| compound | space group | system | method | remark | calculated band gap [eV] |
|---|---|---|---|---|---|
| Hg3Ir4Si | No. 139 | - | GGA-PBEsol | - | 0.00 |
| Zn2In2N2SO | Pm | - | vdW-DF-C09 | doubtful: the gap is so narrow that the bands may be crossed or inverted | 0.03 |
| KAgGe2H6 | Pm | - | HSE | - | 2.67 |
| CaO6PbTi2 | No. 38 | - | HSE | - | 3.64 |
| C2N3Ti8 | No. 12 | at p = 6 GPa | GGA-PBEsol | - | 0.00 |
| C2H6Cl5SeTa | No. 36 | shear strain of +1.12% between the [001] and [100] directions | PBE0 | doubtful: the cell may not be fully relaxed | 3.97 |
| BeRuSi | No. 107 | - | DFT-LDA | - | 0.00 |
| CsBH2F2 | P1 | - | optB88-vdW | - | 5.28 |
| Be5Cd3S4Se4 | No. 156 | at p = 12 GPa | HSE | - | 1.39 |
| Ir8Ni | No. 139 | uniaxial strain ε = -1.5% along [100] | DFT-LDA | - | 0.00 |
| Mn3Fe3Co2Ni2 | P4mm | - | optB88-vdW | doubtful | 0.00 |
| Mg3Cd2ZnTe6 | P-4m2 | +1% uniaxial strain along [001] | PBEsol+D3 | - | 1.49 |